First-principles data

Crystal & Space group & System & Method & Remark & Result \\
\hline
Ag2GeTeO6 & R3 & on the lattice of Ag2SiTeO6 & HSE06 & without LO-TO splitting & maximum zone-center phonon frequency (no LO-TO splitting) 745 1/cm \\
TiAg & P4/mmm & - & OFR2 & - & calculated electronic band gap 0.00 eV \\
InZrSeS & No. 160 & - & r2SCAN+SOC & - & electronic density of states near the Fermi level (within about 0.2 eV) 0.467 states/eV per atom; mean carrier speed at the Fermi energy 4.635 10⁵ m/s \\
CrVNb4C2N4 & No. 8 & -3% biaxial strain in the (100) plane & r2SCAN+SOC & - & atomic volume 9.8 A^3/atom \\
KNaGa2Si2 (potassium sodium gallium silicide) & No. 99 & - & PBEsol & - & atomic volume 22.9 A^3/atom \\
Ba3Zr2SnO9 (barium zirconium tin oxide) & No. 164 & - & rigid-ion Morse (force field) & - & C44 107.8 GPa; ν_VRH 0.257; longitudinal acoustic velocity (polycrystalline average) 6.791 km/s; polycrystalline shear wave velocity 3.884 km/s; Debye temperature Θ_D from the average sound velocity 526.6 K \\
TaRu5Si4 (tantalum ruthenium silicide) & No. 123 & - & HSE06 & - & calculated electronic band gap 0.00 eV \\
Na2PdO3 (sodium palladium oxide) & No. 12 & - & PBEsol+DMFT & - & max. long-lived d moment (PM state) 0.030 Bohr magnetons; largest equal-time local magnetic moment of any d shell 1.111 Bohr magnetons \\
SnSi5 (tin silicide) & No. 119 & +3% uniaxial strain along [001] & evGW@r2SCAN & - & calculated electronic band gap 0.80 eV \\
CdZn3Be2Se2Te4 & No. 5 & -1% uniaxial strain along [100] & TASK & - & calculated direct band gap 2.525 eV \\
MnSnS4 (manganese tin sulfide) & No. 10 & +3% shear strain between [010] and [001] & r2SCAN+rVV10 & - & electronic density of states near the Fermi level (within about 0.2 eV) 0.045 states/eV per atom; spin polarization near the Fermi level 34.15 %; maximum site-projected spin moment 3.202 Bohr magnetons; E(ε) − E(0) 3.038 meV per atom; shear component of the stress tensor 1.570 GPa \\
B20 PtAl & P213 & -0.8% biaxial strain in the (111) plane & SCAN & - & electronic density of states near the Fermi level (within about 0.2 eV) 0.182 states/eV per atom \\
Mo2CP & No. 194 & - & HSE06 & - & atomic volume 12.4 A^3/atom \\
SrIn2SnO6 (strontium indium tin oxide) & No. 146 & - & LDA & - & calculated electronic band gap 1.42 eV \\
Al5InAs6 (aluminum indium arsenide) & No. 162 & -1% uniaxial strain along [1-100] & r2SCAN & - & minimum optical phonon frequency ω_min at the Γ point (imaginary modes negative) 49.95 1/cm \\
Cu2AlInSe4 (copper aluminum indium selenide) & No. 82 & - & HSE06 & doubtful: it includes the strain energy of another functional's geometry & ΔE_mix vs. I-42d CuInSe2 and I-42d CuAlSe2 2.042 meV per atom \\
Ca3In2Al & P4/mmm & - & PET-MAD-S 1.6 (machine-learned potential) & - & ΔH_f -0.44 eV/atom \\
Si3C & No. 31 & - & r2SCAN & - & atomic volume 14.7 A^3/atom \\
PbZnSn4S2Te4 & No. 8 & - & r2SCAN0 & - & calculated direct band gap 1.621 eV \\
Sr2CuGa3 intermetallic & No. 25 & - & PBEsol & - & minimum optical phonon frequency ω_min at the Γ point (imaginary modes negative) 82.36 1/cm; λ_e-ph 0.619; electron MFP at 300 K 4.218 nm \\
CdZn2Se3 & Imm2 & - & HISS & - & calculated electronic band gap 2.39 eV \\
Rh5Pt intermetallic & No. 123 & - & PET-OMAD-S (machine-learned potential) & without LO-TO splitting & maximum zone-center phonon frequency (no LO-TO splitting) 232 1/cm \\
SiGa & No. 38 & - & PBEsol & - & electronic density of states near the Fermi level (within about 0.2 eV) 0.416 states/eV per atom \\
LaSrAsS & No. 160 & +5.4% shear strain between [11-20] and [0001] & r2SCAN & - & nearest-neighbor distance averaged over all atoms 2.981 Å; min. La–1NN distance 2.964 Å; longest La bond length in the first coordination shell 3.135 Å \\